First-principles data

DFT-HSE06 run on zinc-blende SiGe (No. 216), phosphorus on the silicon site neighboring a silicon-site vacancy, an ordered alloy, charge 0, spin 1/2, about C1 symmetry, nucleus: Ge with 3 Si at 2.40 to 2.41 Å, with the most spin (remark: the ground state is unsure; the isotropic part lacks core polarization) finished: ⁷³Ge A-tensor principal component with the smallest absolute value = -165 MHz, principal HFCC A(⁷³Ge), intermediate in magnitude = -166 MHz, principal component of A(⁷³Ge) with the largest absolute value = -224 MHz